At the GGA-PBE level, a neutral H interstitial defect (Hᵢ) in wurtzite BAs (As-rich environment, 36 atoms per supercell) shows a formation energy of 2.18 eV.
At the GGA-PBE level, a neutral W vacancy in W2MoSi6 in C222 (36-atom cell, from the pure elements) shows a formation energy of 2.18 eV.
According to GGA-PBE, a neutral H interstitial in 4H-Ge in P63/mmc (32-atom cell, from the pure elements) (remark: doubtful) has a formation energy of 1.16 eV.
At the GGA-PBEsol level, a neutral O interstitial defect (Oᵢ) in Pt₂Al₃ in P-3m1, trigonal (-0.8% biaxial (0001) strain, 30-atom supercell, Al-rich conditions) shows a formation energy of -1.01 eV.